We ran r2SCAN+U on Tl2Mn3F8 [Cmmm] and found that its net magnetic moment μ is 0.00 μB/atom. When ZnHg4S5 [R3m] is calculated with r2SCAN+rVV10, the net magnetic moment μ is 0.00 μB/atom. We ran r2SCAN+rVV10 on Al4Sb3As [I-42m] and found that its net magnetic moment μ is 0.00 μB/atom. We ran HSE on BaSCNCl [P21/m] and found that its net magnetic moment μ is 0.00 μB/atom. When AgScPo2 [P-3m1] is calculated with r2SCAN+rVV10, the net magnetic moment μ is 0.00 μB/atom. When BaSnSi3O9 [P-6c2] is calculated with r²SCAN, the net magnetic moment μ is 0.00 μB/atom. We ran r2SCAN0 on Pd8Pt7WF48 [R-3] (remark: the magnetic order is undecided) and found that its net magnetic moment μ is 0.22 μB/atom. When ErAgSn [P63mc] is calculated with r2SCAN+rVV10 (remark: 4f moments left out), the net magnetic moment μ is 0.00 μB/atom. When monoclinic WO2 [P21/c] is calculated with r2SCAN+U (remark: the magnetic order is undecided), the net magnetic moment μ is 0.00 μB/atom. When LaTeI [Pmmn] is calculated with HSE, the net magnetic moment μ is 0.00 μB/atom. When NiHg12Mg3Se16 [Fmm2] is calculated with r2SCAN+rVV10, the net magnetic moment μ is 0.00 μB/atom. We ran r2SCAN+rVV10 on magnesium orthotellurate [R3] and found that its net magnetic moment μ is 0.00 μB/atom. We ran r²SCAN on Sc8Se3S4 [C2/m] and found that its net magnetic moment μ is 0.00 μB/atom. When SnBe8Ge7As4P12 [P1] is calculated with r2SCANh, the net magnetic moment μ is 0.00 μB/atom. We ran r2SCAN+rVV10 on VBa15P48 [P1] (remark: the magnetic order is undecided) and found that its net magnetic moment μ is 0.05 μB/atom. We ran r²SCAN on Hg2Ge2AsP3 [C2] and found that its net magnetic moment μ is 0.00 μB/atom. When ThNCl [P4/nmm] is calculated with r2SCAN+rVV10, the net magnetic moment μ is 0.00 μB/atom. We ran r²SCAN on MoLiN2 [R3m] (remark: the magnetic order is undecided) and found that its net magnetic moment μ is 0.08 μB/atom. We ran HSEsol on Pb7CuSn8Te16 [P1] and found that its net magnetic moment μ is 0.00 μB/atom. We ran r2SCAN+rVV10 on GaTa [P4/mmm] and found that its net magnetic moment μ is 0.00 μB/atom. We ran r²SCAN on Tm3UPt12 [P4/mmm] (remark: 4f moments left out; the magnetic order is undecided) and found that its net magnetic moment μ is 0.10 μB/atom. We ran r²SCAN on Th2Ge3 [Immm] and found that its net magnetic moment μ is 0.00 μB/atom. We ran r2SCAN+rVV10 on MgSb4Se7 [C2/m] and found that its net magnetic moment μ is 0.00 μB/atom. We ran r²SCAN on Ca3Al2As4 [C2/c] and found that its net magnetic moment μ is 0.00 μB/atom. We ran r²SCAN on Ta3GdO9 [P21/m] (remark: the magnetic order is undecided) and found that its net magnetic moment μ is 0.00 μB/atom. We ran r²SCAN on Ti2CaSrO6 [Pmc21] and found that its net magnetic moment μ is 0.00 μB/atom. When sodalite-type tetracalcium trialuminate is calculated with HSEsol, the net magnetic moment μ is 0.00 μB/atom. We ran r²SCAN on Co3ScC [Pm-3m] and found that its net magnetic moment μ is 0.64 μB/atom. When RhZn15O16 [Cm] is calculated with r²SCAN (remark: the magnetic order is undecided), the net magnetic moment μ is 0.09 μB/atom. We ran r²SCAN on AlAu5 [C2/m] and found that its net magnetic moment μ is 0.00 μB/atom. When Pb6Se5 [C2/m] is calculated with r2SCAN+rVV10, the net magnetic moment μ is 0.00 μB/atom. When NbZrSrBaO6 [P4mm] is calculated with GGA-PBEsol, the net magnetic moment μ is 0.00 μB/atom.